First-principles data

* (001) NaCl-type ITl surface, slab thickness = 7.1 Å: SCAN (remark: doubtful: it includes the strain energy of another functional's geometry) surface energy per unit area 0.08 J/m^2
* (11-20) ordered Ga0.5Al0.5As0.5Sb0.5 surface (R3m), slab thickness = 8.3 Å: MACE-MPA-0 (machine-learned potential) surface energy per unit area 0.48 J/m^2
* (001) orthorhombic F2Pb surface, slab thickness = 3.8 Å: DFT (r2SCAN) surface energy per unit area 0.25 J/m^2
* (11-20) ordered HgSe0.5Te0.5 surface (P3m1), slab thickness = 9.1 Å: DFT (PBE) surface energy per unit area 0.07 J/m^2
* (110) rutile HfO2 surface, slab thickness = 13.8 Å: MACE-MPA-0 (machine-learned potential) surface energy per unit area 0.87 J/m^2
* (010) ordered In0.75Ga0.25As0.5Sb0.5 surface (Cm), slab thickness = 11.0 Å: PET-MAD-S 1.6 (machine-learned potential) surface energy per unit area 0.52 J/m^2
* (100) CGe4Si4Sn surface (Imm2), slab thickness = 5.7 Å: DFT (PBE) surface energy per unit area 0.79 J/m^2
* (001) orthorhombic Ag2O4S surface, slab thickness = 15.3 Å: DFT (PBE) surface energy per unit area 0.30 J/m^2
* (010) AsGaIn2P2 surface (Imm2), slab thickness = 4.2 Å: PET-OMAD-S (machine-learned potential) surface energy per unit area 0.57 J/m^2
* (110) monoclinic Ge2In2O7 surface, slab thickness = 15.7 Å: vdW-DF2 (remark: doubtful: it includes the strain energy of another functional's geometry) surface energy per unit area 0.64 J/m^2
* (101) PtSi4 surface (P4/nbm), slab thickness = 7.3 Å: PET-OMat-S (machine-learned potential) surface energy per unit area 0.90 J/m^2
* SrRuO3 (Pnma), (100) surface, 11.0 Å film: DFT (PBEsol) surface energy per unit area 1.28 J/m^2